PBEsol + Boltzmann transport with a constant mean free path predicts that orthorhombic molybdenum osmium boride Mo$_{2}$OsB$_{2}$ [Pnnm, orthorhombic] (r2SCAN structure, axes c < a < b) (remark: the same calculation in r2SCAN missed its lab check) has a weak-field ordinary Hall coefficient at 295 K with the magnetic field along the a axis of -1.51 ×10⁻¹⁰ m³/C, an initial slope dρ_H/dB of the ordinary Hall resistivity for B ∥ b at 295 K (negative if electron-like) of 0.503 ×10⁻¹⁰ m³/C, a low-field ordinary R$_{H}$ (295 K, H ∥ c) of -0.533 ×10⁻¹⁰ m³/C and an orientationally averaged weak-field ordinary Hall coefficient at 295 K of -0.514 ×10⁻¹⁰ m³/C.
LAK on r2SCAN geometries gives an O atom (bonded to 2 In and 1 Ga at 1.95 to 2.13 Å) in a-InGaZnO (In:Ga:Zn = 2:3:1) (defect-free, quenched sample 1) (remark: such values missed their lab check; a learned potential made the glass) a ¹⁷O quadrupole coupling constant (C_Q) of 5.63 MHz.
HISS gives oxygen vacancy with incorporated hydrogen near the interface of amorphous SiO$_{2}$ on amorphous InGaZnO$_{4}$, model 2 (1.7 Å into the amorphous SiO2 from interface 1) (remark: one site in one model; the passivant doesn't stay bonded at the defect; includes a wider rearrangement of the stack; an unsure charge correction; its depth differs with its charge; the same calculation in HSE06 missed its lab check) a (+3/-1) charge transition level above the VBM of amorphous InGaZnO$_{4}$ of 3.05 eV.
rev-vdW-DF2 gives H adatom layer on the (110) face of tungsten (1.14 nm² cell) an integral formation energy per adsorbate at 16.7 nm⁻², referred to gaseous H$_{2}$ of -0.66 eV, an integral formation energy per adsorbate at 22.0 nm⁻², referred to gaseous H$_{2}$ of -0.50 eV and an integral formation energy per adsorbate at 23.7 nm⁻², referred to gaseous H$_{2}$ of -0.45 eV.